DFT results

Calculations on a vacancy on the Al sublattice (V_Al) in corundum (alumina) (net spin 3 μB at charge +2 and 2 μB at charge +1) with HSE06 (remark: the same atoms are lower as another defect) yield a generalised configuration coordinate offset ΔQ between the +2 and +1 charge states of 1.54 amu^½ Å and a maximum ionic displacement between the +2 and +1 charge states of 0.14 Å. Calculations on C at the N position (C_N) in w-aluminum nitride (net spin 1 μB at charge 0 and 0 μB at charge -1) with HSE06 (remark: this level is far from its measurements) yield a generalised configuration coordinate offset ΔQ between the 0 and -1 charge states of 1.13 amu^½ Å and a maximum ionic displacement between the 0 and -1 charge states of 0.10 Å. Calculations on interstitial B (B_i) in zinc-blende SiGe (F-43m, cubic) (an ordered alloy, net spin 1 μB at charge 0 and 0 μB at charge -1, in a metastable form at charge -1) with HISS (remark: one charge is never the lowest (negative U)) yield a generalised configuration coordinate offset ΔQ between the 0 and -1 charge states of 3.98 amu^½ Å and a maximum ionic displacement between the 0 and -1 charge states of 0.44 Å. Calculations on P at the O position (P_O) in baddeleyite-type hafnium oxide (on the O site with 3 Hf neighbours at a mean 2.08 Å, net spin 1 μB at charge 0 and 0 μB at charge -1) with HSE06 (remark: one charge is never the lowest (negative U)) yield a generalised configuration coordinate offset ΔQ between the 0 and -1 charge states of 2.21 amu^½ Å and a maximum ionic displacement between the 0 and -1 charge states of 0.15 Å. With DD-r2SCAN, we obtain for Pt at the Hf position (Pt_Hf) in HfZrO4 (HZO) (Pc, monoclinic) (net spin 0 μB at charge 0 and 1 μB at charge -1) a generalised configuration coordinate offset ΔQ between the 0 and -1 charge states of 4.10 amu^½ Å and a maximum ionic displacement between the 0 and -1 charge states of 0.48 Å. With HSE06, we obtain for V_O defect in the interface region of a-Al2O3 on a-InGa3Zn2O8 (6.3 Å into the amorphous InGa3Zn2O8 from interface 1, at a site bonded to 1 Ga + 2 In + 1 Zn) (remark: one site in one model; one charge is only metastable; the glass itself may hold the carrier; a lower structure may be missing; this method missed its lab check; includes rebonding) a mass-weighted structural difference between the equilibrium geometries in charge states +2 and 0 of 15.6 amu^½ Å. Calculations on a substitutional Ni atom (Ni_C) in C (carbon) (Fd-3m, cubic) (net spin 2 μB at charge 0 and 3 μB at charge -1) with r2SCAN (remark: the spin is unsure) yield a generalised configuration coordinate offset ΔQ between the 0 and -1 charge states of 0.78 amu^½ Å and a maximum ionic displacement between the 0 and -1 charge states of 0.08 Å. With HISS, we obtain for interstitial C (C_i) in diamond-cubic germanium (Fd-3m, cubic) (net spin 1 μB at charge +1 and 0 μB at charge 0) (remark: the spin is unsure) a generalised configuration coordinate offset ΔQ between the +1 and 0 charge states of 1.68 amu^½ Å and a maximum ionic displacement between the +1 and 0 charge states of 0.13 Å. Calculations on Pt at the Si position (Pt_Si) in 4H-silicon carbide (on the hexagonal site of Si, net spin 0 μB at charge +2 and 1 μB at charge +1) with DD-r2SCAN yield a generalised configuration coordinate offset ΔQ between the +2 and +1 charge states of 0.73 amu^½ Å and a maximum ionic displacement between the +2 and +1 charge states of 0.09 Å. With DD-r2SCAN, we obtain for Os on Zr's site in monoclinic ZrO2 (P21/c) (net spin 2 μB at charge +2 and 3 μB at charge +1) a generalised configuration coordinate offset ΔQ between the +2 and +1 charge states of 4.76 amu^½ Å and a maximum ionic displacement between the +2 and +1 charge states of 0.51 Å. With DD-r2SCAN, we obtain for the vacancy–Li complex (V_In–Li_Zn) in InGaZnO4 (IGZO) (P2/m, monoclinic) (with its cations ordered, on the In site with 6 O neighbours at a mean 2.19 Å, net spin 2 μB at charge 0 and 1 μB at charge -1) (remark: the same atoms are lower as another defect) a generalised configuration coordinate offset ΔQ between the 0 and -1 charge states of 3.10 amu^½ Å and a maximum ionic displacement between the 0 and -1 charge states of 0.21 Å. Calculations on Co at the Ga position (Co_Ga) in hexagonal gallium nitride (net spin 5 μB at charge +1 and 4 μB at charge 0) with HSE06 yield a generalised configuration coordinate offset ΔQ between the +1 and 0 charge states of 0.89 amu^½ Å and a maximum ionic displacement between the +1 and 0 charge states of 0.05 Å. With r2SCAN, we obtain for Pd at the Si position (Pd_Si) in alpha-quartz silica (P3_221, trigonal) (net spin 1 μB at charge -1 and 0 μB at charge -2, in a metastable form at charge -2) (remark: a lower state was found) a generalised configuration coordinate offset ΔQ between the -1 and -2 charge states of 9.64 amu^½ Å and a maximum ionic displacement between the -1 and -2 charge states of 1.11 Å. Calculations on a vacant N site close to the coherent, pseudomorphic Al0.25Ga0.75N/GaN(0001) interface (4.1 Å into the Al0.25Ga0.75N from interface 2, the N face, (000-1), of GaN against Al0.25Ga0.75N, at a site bonded to 1 Al + 3 Ga) with HSE06 (remark: one site in one model; this method missed its lab check) yield a mass-weighted structural difference between the equilibrium geometries in charge states +3 and +1 of 7.6 amu^½ Å. With r2SCAN, we obtain for the O–Se complex (O_i–Se_Si) in c-silicon (net spin 1 μB at charge +1 and 0 μB at charge 0) a generalised configuration coordinate offset ΔQ between the +1 and 0 charge states of 0.42 amu^½ Å and a maximum ionic displacement between the +1 and 0 charge states of 0.03 Å. Calculations on interstitial C (C_i) in beta-silicon nitride (net spin 1 μB at charge +3 and 0 μB at charge +2, in a metastable form at charge +2) with HSE06 yield a generalised configuration coordinate offset ΔQ between the +3 and +2 charge states of 1.55 amu^½ Å and a maximum ionic displacement between the +3 and +2 charge states of 0.21 Å. With HSE06, we obtain for an extra hydrogen atom in an interstitial position near the Al2O3/SiC(0001) boundary (4H polytype) (3.7 Å into the amorphous Al2O3 from interface 1, the Si face, (0001), of 4H-SiC against Al2O3, bonded to 1 O at charge +1, bonded to 2 Al at charge -1) (remark: one site in one model; its depth differs with its charge; this method missed its lab check; includes rebonding) a mass-weighted structural difference between the equilibrium geometries in charge states +1 and -1 of 6.8 amu^½ Å. Calculations on Zn on La's site in hexagonal La2O3 (P-3m1) (net spin 1 μB at charge 0 and 0 μB at charge -1) with DD-r2SCAN (remark: the same atoms are lower as another defect) yield a generalised configuration coordinate offset ΔQ between the 0 and -1 charge states of 3.60 amu^½ Å and a maximum ionic displacement between the 0 and -1 charge states of 0.23 Å. With HSE06, we obtain for an O vacancy near the interface of SiO2 on the ±c polar faces of 4H-SiC (0.7 Å into the amorphous SiO2 from interface 2, the C face, (000-1), of 4H-SiC against SiO2, at a site bonded to 1 C + 1 Si) (remark: one site in one model; one charge is only metastable; the defect moves or rebonds away from this site; this method missed its lab check; includes rebonding) a mass-weighted structural difference between the equilibrium geometries in charge states 0 and -2 of 7.6 amu^½ Å. Calculations on Si3N4/Si(001) interface with a nearby nitrogen vacancy (3.2 Å into the amorphous Si3N4 from interface 1, at a site bonded to 3 Si) with HSE06 (remark: one site in one model; a metastable level; the defect moves or rebonds away from this site; this method missed its lab check; includes rebonding) yield a mass-weighted structural difference between the equilibrium geometries in charge states 0 and -1 of 9.5 amu^½ Å. With HSE06, we obtain for substitutional Ga on an Hf site near the amorphous HfO2/amorphous InGaZn4O7 interface (0.7 Å into the amorphous HfO2 from interface 1, at a site bonded to 5 O) (remark: one site in one model; this method missed its lab check; includes rebonding) a mass-weighted structural difference between the equilibrium geometries in charge states +1 and -1 of 13.0 amu^½ Å. Calculations on Zn on Si's site in Si2N2O (Cmc21) (net spin 3 μB at charge +1 and 2 μB at charge 0, in a metastable form at charge 0) with HSE06 (remark: the spin is unsure) yield a generalised configuration coordinate offset ΔQ between the +1 and 0 charge states of 1.22 amu^½ Å and a maximum ionic displacement between the +1 and 0 charge states of 0.13 Å. Calculations on a vacancy on the In sublattice (V_In) in zinc-blende indium phosphide (net spin 1 μB at charge -2 and 0 μB at charge -3) with DD-r2SCAN yield a generalised configuration coordinate offset ΔQ between the -2 and -3 charge states of 4.52 amu^½ Å and a maximum ionic displacement between the -2 and -3 charge states of 0.40 Å. Calculations on an oxygen divacancy (V_O–V_O) in wurtzite zinc oxide (P6_3mc, hexagonal) (net spin 1 μB at charge +1 and 0 μB at charge 0) with DD-r2SCAN (remark: one charge is never the lowest (negative U); the pair isn't bound at some charges) yield a generalised configuration coordinate offset ΔQ between the +1 and 0 charge states of 5.32 amu^½ Å and a maximum ionic displacement between the +1 and 0 charge states of 0.32 Å.